Computed values

Q: What does PET-OMat-S (machine-learned potential) give for FePd2Au (space group P4/mmm)?
A: The polycrystalline shear modulus in the Voigt-Reuss-Hill approximation is 44.14 GPa, the Young's modulus E in the Hill approximation is 119.9 GPa, the C11 is 200.6 GPa, the C12 is 90.42 GPa, the C13 is 127.9 GPa and the C33 is 181.3 GPa.

Task: estimate the HSE06 result for Ir₄CuPd₃ (space group C222, #21).
Answer: density of states within about 0.4 eV of the Fermi energy 0.612 states/eV per atom, polycrystalline shear modulus in the Voigt-Reuss-Hill approximation 122.0 GPa, Young's modulus E in the Hill approximation 320.1 GPa, max. Γ phonon freq. (computed cell) 251.2 cm^-1, energy relative to the composition-weighted average of IrCu and IrPd in their I41/amd forms -31.30 meV atom⁻¹ and ν_VRH 0.312

Q: What does PET-MAD-S 1.6 (machine-learned potential) give for RbNaO(100) (space group P4/nmm, #129) (film thickness 6.1 Å)?
A: The surface energy per unit area is 0.49 J/m².

Task: estimate the HSEsol result for La₃AgO₆(110) (space group P2/m, #10) (film thickness 9.5 Å).
Answer: calculated VBM–CBM gap 2.47 eV

Task: estimate the SOGGA11 result for a neutral Pt-on-Te antisite (Pt_Te) in PtSTe (space group C2/m, #12) (36-atom cell, μi = μi(pure element)) (remark: doubtful: it includes the strain energy of another functional's geometry).
Answer: formation energy E_f 1.35 eV

Task: estimate the HSE06 result for MnAgAl₂(110) (space group P4/mmm, #123) (film thickness 3.9 Å) (remark: doubtful: it includes the strain energy of another functional's geometry).
Answer: surface energy per unit area 1.13 J/m²

Q: What does r2SCAN give for Ge₅Si(100) (space group C2/m, #12) (H-terminated 11.9 Å slab)?
A: The calculated minimum direct band gap is 1.148 eV.

Task: estimate the SOGGA result for Sc₂Sb(101) (space group P4/nmm, #129) (film thickness 7.3 Å).
Answer: work function Φ 2.55 eV